Calculated properties

a-InGaZnO₄ model prepared by cooling at 270 K/ps, O atom (bonded to 2 In and 2 Zn; 3.23 Å from the defect) at an O vacancy (charge 0; the missing O was bonded to 1 Ga and 2 Zn; nearest metals Ga at 1.5 Å, Zn at 1.7 Å, Zn at 1.9 Å, Ga at 2.7 Å and Ga at 2.7 Å) by r2SCAN (remark: such values missed their lab check; a learned potential made the glass; includes a lasting rearrangement of the glass) -> NQCC C_Q for ¹⁷O 3.02 MHz, asymmetry parameter of the nuclear quadrupole interaction 0.67